Simulation summary

Crystal, Symmetry, Case, Method, Result, expt.
hexagonal Er1 Mg1 Ni1, P6̄2m, "(112̄1) face, spin-unpolarized", r²SCAN, surface energy per unit area 1.17 J m-2, -
AgCdSb2Se3S2, R3m, -, r²SCAN+rVV10, crystal density 5.48 g/cm3; energy relative to competing phases 128 meV/atom; cohesion energy 2.94 eV/atom; N(E_F) 0.33 per eV per atom, -
rhombohedral C32 F7 Sr6, R3, -, r²SCAN, ΔH_f -0.96 eV/atom, -
Mg2PtSi, P63/mmc, neutral Mg vacancy, r²SCAN, change in net spin moment caused by a single vacancy 0.00 Bohr magnetons, -
triclinic Ba6 O37 V12, P1, -, r²SCAN, cell volume per atom 15.5 A^3/atom, -
orthorhombic Cl4 Cs2 Ge1, Pnma, (102) face, r²SCAN+rVV10, surface energy per unit area 0.21 J m-2, -
monoclinic Hf2 K1 La1 O12 Te2, Pc, -, r²SCAN, cell volume per atom 13.5 A^3/atom, -
monoclinic Cs1 In4 Sb5, Pm, -, r²SCAN+rVV10, cell volume per atom 37.7 A^3/atom, -
Al2O3, R-3, -, HSE06, computed bandgap energy 4.15 eV, "Al2O3 (phase not stated): band gap = 9.1 eV (single crystal, from linear temperature dependence to 0 K, VUV reflectance)"
SrMg2Se3, P-3m1, -, r²SCAN+rVV10, net magnetic moment μ 0.00 μB/atom, -
monoclinic Li1 O2 Rb3, C2/m, -, r²SCAN, cell volume per atom 21.5 A^3/atom, -
orthorhombic Pd5 Tl1, Pmm2, -, r²SCAN, net magnetic moment μ 0.00 μB/atom, -
MnPd, P4/mmm, no spin, r²SCAN, ΔH_f 0.62 eV/atom, -
hexagonal Rh3 Y1, P6₃/mmc, (0001) face, r²SCAN, surface energy per unit area 1.97 J m-2, -
orthorhombic Fe1 Mn1 Si2 Zr2, Pmc2₁, -, r²SCAN, elastic shear modulus 90 GPa; E-modulus 222 GPa, -
trigonal C6 Sn4 Ti9, P3̄m1, -, r²SCAN, bulk modulus B_0 152 GPa, -
monoclinic O32 Sc11 W5, P2, -, r²SCAN+U, elastic shear modulus 74 GPa; E-modulus 197 GPa, -
monoclinic Cu3 Ir8 Li4 Sb4 Sc3 Sn6 Zr7, Pm, (012) face, r²SCAN, surface energy per unit area 1.73 J m-2, -
CuTiO3, P-1, -, r²SCAN+U, elastic shear modulus 63 GPa; E-modulus 162 GPa, -
monoclinic B1 Ba1 La23 O48 V7, Pm, -, HSE06, crystal density 5.85 g/cm3; energy relative to competing phases 72 meV/atom, -
HfNi4Cu, F-43m, -, r²SCAN, mean formation energy of a set of vacancies 1.99 eV, -
tetragonal Ge4 Li10 O20 Si1 Sr5, I4̄, -, r²SCAN, elastic shear modulus 52 GPa; E-modulus 130 GPa, -
orthorhombic Hf1 Mn1 P1, Pnma, -, r²SCAN, crystal density 10.23 g/cm3; energy relative to competing phases -86 meV/atom; cohesion energy 5.37 eV/atom; N(E_F) 0.21 per eV per atom, -
monoclinic Ca3 Ge1 S2 Se2, Cm, -, r²SCAN+rVV10, crystal density 3.58 g/cm3; energy relative to competing phases 33 meV/atom; cohesion energy 4.64 eV/atom, -